Calculated properties

the gas-phase dissociative ionization e⁻ + CFBr2 → CBr2 + F⁺ + 2 e⁻ by CCSD(T)//ωB97X-D3(BJ) (remark: not checked against measurements) → 0 K thermochemical threshold energy 21.45 eV
amorphous In-Ga-Zn-O (In:Ga:Zn = 5:1:3), In atom (bonded to 5 O; 2.89 Å from the defect) at interstitial H (charge +1; as a hydroxyl; nearest metals Zn at 2.4 Å, In at 2.7 Å, In at 2.9 Å, In at 2.9 Å and In at 2.9 Å) by r²SCAN (remark: such values missed their lab check, which had only other elements; a learned potential made the glass; includes a lasting rearrangement of the glass) → quadrupole coupling constant C_Q of ¹¹⁵In -217 MHz, quadrupolar asymmetry 0.27
tetragonal Hf₀.₅Zr₀.₅O₂ (P42/nmc), epitaxial constraint: polar phase (001), biaxial strain 0%, orientation of lowest energy for this phase, 1 SQS, Hf₁₆Zr₁₆O₆₄ by r²SCAN (remark: not checked against measurements) → ⟨ε∞⟩ 4.89
tetragonal (P42/nmc) HfO2 with Sc on 9.38% of the cation sites and P on 9.38% of the cation sites, stress-free, one quasi-random Hf26Sc3P3O64 cell by HSE (remark: not checked against measurements; the tetragonal cell is distorted, and is tetragonal only on average) → short lattice constant of the pseudocubic cell 5.014 Å, second-longest pseudocubic lattice parameter 5.118 Å, largest pseudocubic lattice parameter 5.179 Å
the reaction Sc(Me-amd)Cp2* + H* → ScCp2* + HMe-amd* on Al/Sc-terminated Al3Sc(111), HMe-amd: N,N'-dimethylacetamidine, Me-amd: N,N'-dimethylacetamidinate by rev-vdW-DF2 (remark: this method missed its lab check; only an estimate, as no saddle converged) → activation barrier with respect to the separately adsorbed reactants 2.56 eV
glassy In₂O₃, O atom (bonded to 3 In; 3.41 Å from the defect) at an O vacancy holding one H (charge +1; as H on metal; the missing O was bonded to 3 In; nearest metals In at 1.9 Å, In at 2.3 Å, In at 2.4 Å, In at 3.4 Å and In at 4.0 Å) by r²SCAN (remark: not checked against measurements; a learned potential made the glass; without the cell's charged background, about 0.2 eV higher per unit of positive charge; with the core hole its sign may differ) → initial-state O 1s core-level shift (CLS) from the mean O binding energy in the defect-free film 0.05 eV, O 1s binding energy shift without final-state effects, relative to the same atom in the absence of the defect 0.15 eV
an O vacancy near the interface of amorphous Al2O3 on amorphous InGa3Zn2O8, 4.2 Å into the amorphous Al2O3 from interface 1, at a site bonded to 4 Al by TASK (remark: one site in one model; shallow levels aren't counted; a lower structure may be missing) → stable charge state q for any EF in the a-InGa₃Zn₂O₈ gap 2 e
pristine W(110), ordered monolayer of the sulfonic acid C10H5F17O3S (R-SO3H → RSO3* + ½ H2, R = 1H,1H,2H,2H-perfluorodecyl) by BEEF-vdW on rev-vdW-DF2 geometries (remark: not checked against measurements; a small difference, which magnifies errors) → reaction energy ΔEr per molecule inserted into the monolayer (from 2.36 to 2.83 molecules/nm², negative if downhill) -3.1 eV, reaction energy ΔEr per molecule inserted into the monolayer (from 2.83 to 3.54 molecules/nm², negative if downhill) -2.7 eV